crystal	symmetry	functional	avg. NN distance at the O site (4 neighbors) [Å]
Co4AsP3O4	#8	r2SCAN	2.029